Calculated properties

compound	space group	case	functional	remark	result
SiGeO4	P21	2 + 2 superlattice	hybrid DFT (HSE06)	-	mean distance from Si to its 4 nearest neighbours 1.612 Å; mean distance from Ge to its 4 nearest neighbours 1.732 Å
zinc-blende scandium nitride	-	-	SevenNet-0 (machine-learned potential)	-	shear modulus (Hill average) 49.88 GPa; Young's modulus (Hill average) 134.7 GPa; elastic constant C11 187.8 GPa; elastic constant C12 130.7 GPa; elastic constant C44 72.46 GPa; Poisson's ratio (Hill average) 0.350
Li₂PbPH	Cmcm	-	DFT (r2SCAN)	-	computed band gap 0.00 eV
Zr₂TaAu	P4/mmm	-	DFT-PBEsol	-	formation energy -0.28 eV per atom
Cd4CoCu3	P4/mmm	-	DFT-PBEsol	-	formation energy 0.14 eV per atom
HfNb₂N	P4/nmm	-	DFT-PBEsol	-	density of states within about 0.4 eV of the Fermi level 0.793 states/eV per atom
MnIr₂Co	P4/mmm	-	DFT-PBEsol	-	elastic constant C11 502.7 GPa; elastic constant C12 193.1 GPa; elastic constant C13 211.7 GPa; elastic constant C33 463.1 GPa; elastic constant C44 239.3 GPa; Poisson's ratio (Hill average) 0.235
Fe₃Co₂Ir₂Cu	P4/mmm	2 + 2 superlattice	DFT-PBEsol	doubtful	density of states within about 0.4 eV of the Fermi level 0.966 states/eV per atom
cubic perovskite BaNbO₃	Pm3̄m	-	hybrid DFT (HSE06)	doubtful: it includes the strain energy of another functional's geometry	formation energy -2.96 eV per atom
Mg₄RhNiAuAg	R3m	1 + 1 superlattice	BLYP	-	density of states within about 0.4 eV of the Fermi level 0.432 states/eV per atom
YFeC₂	Cc	-	DFT (r2SCAN)	-	volume 12.0 Å³ per atom
TaNbB4	P6/mmm	1 + 1 superlattice	BEEF-vdW	-	bulk modulus 297 GPa